Calculated properties

At the GGA-PBEsol level, interstitial F at the 1/2⟨111⟩ edge dislocation in W (Im-3m) (Burgers vector 1/2⟨111⟩, line along ⟨112⟩, glide plane (110), one defect per 7.7 Å of line) shows a distance from F to its nearest atom (at the core) of 2.15 Å, a Löwdin charge of F (at the core) of -0.38 e, a distance of its best site from the core's centre of 1.9 Å and an excess Voronoi volume of its best site in the clean core of 7.4 %.

According to GGA-PBEsol, interstitial F at the 1/2⟨110⟩ 60° dislocation in Al (Fm-3m) (Burgers vector 1/2⟨110⟩, line along ⟨110⟩, glide plane (111), one defect per 8.5 Å of line) has a distance from F to its nearest atom (at the core) of 1.86 Å, a Löwdin charge of F (at the core) of -0.42 e, a distance of its best site from the core's centre of 1.8 Å and an excess Voronoi volume of its best site in the clean core of 4.0 %.

At the GGA-PBEsol level, interstitial F at the 1/2⟨110⟩ edge dislocation in Ir (Fm-3m) (Burgers vector 1/2⟨110⟩, line along ⟨112⟩, glide plane (111), one defect per 9.4 Å of line) shows a distance from F to its nearest atom (at the core) of 1.98 Å, a Löwdin charge of F (at the core) of -0.46 e, a distance of its best site from the core's centre of 3.8 Å and an excess Voronoi volume of its best site in the clean core of 5.9 %.